Calculated properties

hybrid DFT (HSE06) run on CaAl3SiN5 (P21, No. 4) finished: theoretical least direct gap = 5.16 eV
DFT-PBEsol run on HfZn(2 1 1) slab (Pm-3m, No. 221) finished: surface energy = 2.08 J/m²
r²SCAN+rVV10 run on In2SeS(1 1 0) slab (Pmn21, No. 31) finished: surface energy = 0.52 J/m²
r²SCAN+rVV10 run on Sb4TeSe5 (C2/m) finished: bulk modulus = 35 GPa
DFT (r2SCAN) run on full-Heusler ScPd2Sn finished: bulk modulus = 138 GPa
DFT (r2SCAN) run on Sc2Pd8Si3As2 (Cmce, No. 64) finished: net magnetic moment = 0.00 μB per atom
DFT (r2SCAN) run on Ba7Sr16Fe16SnN32 (P1) finished: formation energy = -0.63 eV per atom
DFT (r2SCAN) run on Zr2Ag2Al(2 0 1) slab (P4/mbm, No. 127) finished: work function = 3.88 eV